{"compound": "Mo2N4NbTi", "space_group": "P-6m2, #187", "system": "(11-20) surface, t_film = 5.7 Å", "method": "DFT-r2SCAN", "work function φ [eV]": 3.58}
{"compound": "Ge2RhYZn", "space_group": "I-4m2, #119", "system": "(100) surface, t_film = 4.0 Å", "method": "SevenNet-0 (machine-learned potential)", "surface energy per unit area [J/m2]": 0.90}
{"compound": "Ir2ScTiV", "space_group": "I-4m2, #119", "method": "DFT-r2SCAN", "bulk elastic modulus [GPa]": 177}
{"compound": "hexagonal gallium mononitride", "system": "gallium-site nickel, 1 in every 18 substituted", "method": "SevenNet-l3i5 (machine-learned potential)", "substitutional energy [eV]": 3.35}
{"compound": "AsPt3V12", "space_group": "Pmmm, #47", "system": "neutral missing vanadium atom (site 4 of 5), simulation box of 32 atoms", "method": "vdW-DF3-opt1", "DOS near EF (about ±0.4 eV) [states/eV per atom]": 1.159}
{"compound": "Cs2Ni3S4", "space_group": "P63/mmc, #194", "system": "sulfur-site bromine (site 1 of 2), 1 in every 16 substituted", "method": "DFT-r2SCAN", "total magnetic moment per cell [μB]": 1, "largest local magnetic moment (spin contribution) [μB]": 0.266}
{"compound": "Al4NbRuTi2", "space_group": "Pmmm, #47", "system": "neutral antisite titanium on the aluminum sublattice (next to 4 Al, 4 Nb and 4 Ti), pure-element reservoirs, 32-atom supercell", "method": "DFT-r2SCAN", "E_f [eV]": 0.67}
{"compound": "IrPSb", "space_group": "P21/c, #14", "system": "(010) surface, t_film = 12.3 Å", "method": "DFT-HSE06", "calculated direct gap Eg,dir [eV]": 0.804}
{"compound": "As2BaNiZn", "space_group": "I-4m2, #119", "system": "(100) surface, t_film = 6.1 Å", "method": "vdW-DF3-opt1", "DOS near EF (about ±0.2 eV) [states/eV per atom]": 0.709}
{"compound": "Ba3Ag2Sn2", "space_group": "C2/m", "method": "DFT-HSE06", "DOS near EF (about ±0.2 eV) [states/eV per atom]": 0.486}
{"compound": "HfO6SiSn2", "space_group": "R3, #146", "system": "2D slab, 2-layer-thick film", "method": "rVV10", "calculated direct gap Eg,dir [eV]": 3.084}
{"compound": "AgHf2Nb", "space_group": "P4/mmm, #123", "system": "neutral missing niobium atom, simulation box of 32 atoms", "method": "DFT-HSE06", "DOS near EF (about ±0.4 eV) [states/eV per atom]": 0.827}
{"compound": "BaO2Rb2", "space_group": "C2/m, #12", "system": "oxygen-site fluorine, 1 in every 14 substituted", "method": "vdW-DF-cx", "calculated largest eigenvalue gap in the neighborhood of the Fermi level [eV]": 0.475, "calculated ε(lowest unoccupied) − ε(highest occupied) [eV]": 0.000}
{"compound": "Al6As5GaP2", "space_group": "R3m, #160", "system": "aluminum-site silicon (site 6 of 6), 1 in every 18 substituted", "method": "PBE0", "remark": "doubtful: the k-mesh, or the interpolation on it, may be too coarse", "calculated largest eigenvalue gap in the neighborhood of the Fermi level [eV]": 1.600, "total magnetic moment per cell [μB]": 1, "largest local magnetic moment (spin contribution) [μB]": 0.097}
{"compound": "As2BK3", "space_group": "C2/c, #15", "system": "(110) surface, t_film = 6.3 Å", "method": "DFT-HSE06", "calculated Eg [eV]": 1.72}
{"compound": "wolframite-type indium orthovanadate", "system": "indium-site mercury, 1 in every 4 substituted", "method": "DFT-PBEsol", "remark": "doubtful: the moment doesn't fit the electron count, so bands are partly filled on this k-mesh", "total magnetic moment per cell [μB]": 0.585, "largest local magnetic moment (spin contribution) [μB]": 0.078}
{"compound": "AlBaO6Ti2", "space_group": "Cm, #8", "method": "TASK", "largest local magnetic moment (spin contribution) [μB]": 0.838}
{"compound": "Al6As5Sb", "space_group": "R3", "system": "neutral Al vacancy (site 4 of 4), 48-atom cell, from the pure elements", "method": "MS2", "remark": "doubtful: it includes the strain energy of another functional's geometry", "E_f [eV]": 4.82}
{"compound": "Pd4Sc2Zn3", "space_group": "C2/m, #12", "method": "PET-OMat-S (machine-learned potential)", "arithmetic mean of the Voigt and Reuss shear moduli [GPa]": 37.35, "polycrystalline Young's modulus (Hill) [GPa]": 101.2, "highest Gamma-point phonon wavenumber of the calculated cell [cm⁻¹]": 237.1, "Poisson's ratio (Voigt–Reuss–Hill average)": 0.355, "speed of sound (longitudinal, polycrystalline) [km s⁻¹]": 4.489, "polycrystalline shear wave velocity [km s⁻¹]": 2.131}
{"compound": "Ca2Pd3", "system": "film with its surfaces parallel to the (110) planes, ~9 Å thick, outermost Ca replaced by Ba", "method": "DFT-PBEsol", "work function φ [eV]": 2.77}
{"compound": "rubidium magnesium trichloride (RbMgCl3)", "space_group": "P63/mmc, #194", "system": "neutral missing magnesium atom, pure-element reservoirs, 40-atom supercell", "method": "DFT-PBEsol", "E_f [eV]": 7.57}
{"compound": "GaNiV", "space_group": "P-6m2, #187", "system": "gallium-site aluminum, 1 in every 12 substituted", "method": "DFT-PBEsol", "remark": "doubtful", "total magnetic moment per cell [μB]": 1.994}
{"compound": "Ta2TiSiC4", "space_group": "P3m1", "system": "(11-20) surface, 4.9 Å film", "method": "DFT-PBEsol", "ionization potential [eV]": 4.26}
{"compound": "Se3Ti2", "space_group": "R-3c, #167", "system": "(10-11) surface, t_film = 5.2 Å", "method": "DFT (LDA)", "remark": "doubtful: it includes the strain energy of another functional's geometry", "surface energy per unit area [J/m2]": 0.68}
{"compound": "AlInN4Sc2", "space_group": "P4mm, #99", "system": "scandium-site calcium (site 2 of 2), 1 in every 8 substituted", "method": "DFT-r2SCAN", "remark": "doubtful", "total magnetic moment per cell [μB]": 0.376, "largest local magnetic moment (spin contribution) [μB]": 0.038}
{"compound": "Al4Ga4N7P", "space_group": "Cm, #8", "system": "neutral native phosphorus interstitial, simulation box of 32 atoms", "method": "DFT-r2SCAN", "largest displacement of a host atom [Å]": 0.981}
{"compound": "C2CdCoO6", "space_group": "R-3, #148", "method": "DFT (LDA)", "largest local magnetic moment (spin contribution) [μB]": 2.516}
{"compound": "Ag3PSe4", "space_group": "P-43n", "system": "Sn substituting for P, 1 in 4", "method": "mBEEF", "remark": "doubtful: it includes the strain energy of another functional's geometry", "substitutional energy [eV]": -0.13}
{"compound": "orthorhombic beryllium silicon nitride", "system": "beryllium-site cobalt, 1 in every 8 substituted", "method": "DFT-HSE06", "a-axis lattice constant [Å]": 5.007, "lattice parameter b [Å]": 5.800, "unit cell dimension c [Å]": 4.705, "mean distance between the dopant and its 4 nearest neighbours [Å]": 1.964, "volume change per atom [%]": 3.134}
{"compound": "Pb2Sn3HgTe6", "space_group": "P-1", "system": "Sb substituting for Pb, 1 in 6", "method": "TM", "remark": "doubtful: the cells may differ in a second way, such as a distortion that only some of them made, so their differences needn't come from the stated change", "DOS near EF (about ±0.4 eV) [states/eV per atom]": 0.242}
{"compound": "FeLiO3", "space_group": "Pnna, #52", "system": "(100) surface, t_film = 7.1 Å", "method": "DFT-HSE06", "remark": "not the ground state; doubtful: it includes the strain energy of another functional's geometry", "surface energy per unit area [J/m2]": 1.00}
{"compound": "CdLi2Rb2Se4Zn", "space_group": "C222, #21", "method": "WC", "remark": "doubtful: it includes the strain energy of another functional's geometry", "E_form [eV/atom]": -1.05}